First-principles data

zinc-blende ZnSe was studied in HSE06+D3, where its calculated band gap equals 2.53 eV. Experiment gives ZnSe (F-43m) a band gap of 2.67 eV (300 K, direct).

B2 TiNi (#221) was studied in RPBE, where its shear modulus (isotropic average) equals 30.4 GPa, its isotropic modulus of elasticity E equals 85.4 GPa, its Poisson coefficient ν in the isotropic approximation equals 0.404, its C11 equals 170 GPa, its C12 equals 138 GPa and its C13 equals 138 GPa. In experiments on it, the Young's modulus is 83 GPa (austenite), the Poisson's ratio is 0.33 (austenite, typical value for wire), the C11 is 180 GPa (B2) and the C12 is 150 GPa (B2). In experiments on TiNi (phase not stated), the shear modulus is 27 GPa (parent (austenite) phase).

SbTeI (#12) (geometry: r2SCAN-rVV10) was studied in r2SCAN0, where its calculated band gap equals 1.91 eV. Experimentally, SbTeI (phase not stated) has an optical gap of 1.25 eV (along c, E parallel to c).

B2 ScAl (#221) was studied in r2SCAN+D3, where its volume per atom equals 18.8 Å3/atom.